Computed values

ScCu2Zn2 intermetallic (space group P21/m, monoclinic)
functional: DFT-r2SCAN
lightness in the CIE L*a*b* color space: 80
colour parameter a*: 0.00
CIE b*: 5
C*: 5

SrCaPd2P2 (space group P-3m1)
functional: DFT-r2SCAN
lightness in the CIE L*a*b* color space: 75
colour parameter a*: -1
CIE b*: 9
C*: 9

NiPtZn6 intermetallic (space group Fmmm, orthorhombic)
functional: DFT-r2SCAN
lightness in the CIE L*a*b* color space: 85
colour parameter a*: 0.00
CIE b*: 5
C*: 5

HfPd7 intermetallic (space group I4/mmm, tetragonal)
functional: DFT-r2SCAN
lightness in the CIE L*a*b* color space: 83
colour parameter a*: -4
CIE b*: 3
C*: 5

Y2MnAl3 (space group P63/mmc)
functional: DFT-r2SCAN
lightness in the CIE L*a*b* color space: 79
colour parameter a*: 0.00
CIE b*: 3
C*: 3

Sr3Bi4 intermetallic (space group Cmcm, orthorhombic)
functional: r2SCAN+rVV10
lightness in the CIE L*a*b* color space: 76
colour parameter a*: 1
CIE b*: 3
C*: 3

Cu2Sn intermetallic (space group Fd-3m, cubic)
functional: DFT-r2SCAN
lightness in the CIE L*a*b* color space: 89
colour parameter a*: 0.00
CIE b*: 1
C*: 1

Sc3Zn2Al intermetallic (space group Cmmm, orthorhombic)
functional: DFT-r2SCAN
lightness in the CIE L*a*b* color space: 78
colour parameter a*: 1
CIE b*: 5
C*: 5

LaFe2Si2 (lanthanum iron silicide) (space group I4/mmm, tetragonal)
functional: DFT-r2SCAN
lightness in the CIE L*a*b* color space: 74
colour parameter a*: 0.00
CIE b*: 2
C*: 2

Ti3NbC4 (space group Cmmm)
functional: DFT-r2SCAN
lightness in the CIE L*a*b* color space: 73
colour parameter a*: 0.00
CIE b*: -2
C*: 2

ZrAu2Zn8 intermetallic (space group Immm, orthorhombic)
functional: DFT-r2SCAN
lightness in the CIE L*a*b* color space: 83
colour parameter a*: -1
CIE b*: 0.00
C*: 1

TiAgZn intermetallic (space group P4/nmm, tetragonal)
functional: DFT-r2SCAN
lightness in the CIE L*a*b* color space: 84
colour parameter a*: -2
CIE b*: 9
C*: 9

Mg4AuSn2 (space group Cmmm)
functional: DFT-r2SCAN
lightness in the CIE L*a*b* color space: 84
colour parameter a*: -1
CIE b*: -3
C*: 4

CaCoIrB2 (calcium cobalt iridium boride) (space group I-4m2, tetragonal)
functional: DFT-r2SCAN
lightness in the CIE L*a*b* color space: 68
colour parameter a*: 1
CIE b*: 11
C*: 11

Ca2SbSe (space group C2/m)
functional: r2SCAN+rVV10
lightness in the CIE L*a*b* color space: 58
colour parameter a*: 15
CIE b*: 15
C*: 21

Co5AuS8 (space group F-43m)
functional: DFT-r2SCAN
lightness in the CIE L*a*b* color space: 72
colour parameter a*: 1
CIE b*: 2
C*: 2